Computed values

Compound; Symmetry; Case; Method; Remark; Surface energy [J/m2]
Cu2ZnI4(101); I-42m, #121; 5.3 Å film; HSE06; -; 0.06
CdInPSe(11-20); R3m, #160; 6.3 Å film; vdW-DF; doubtful: it includes the strain energy of another functional's geometry; 0.51
YbAuIn2(001); Cmcm, #63; 15.0 Å film; MS-PBEl; doubtful: it includes the strain energy of another functional's geometry; 0.98
LaRh6In5; Cmmm; (010) surface, 13.6 Å film; MACE-MPA-0 (machine-learned potential); -; 1.08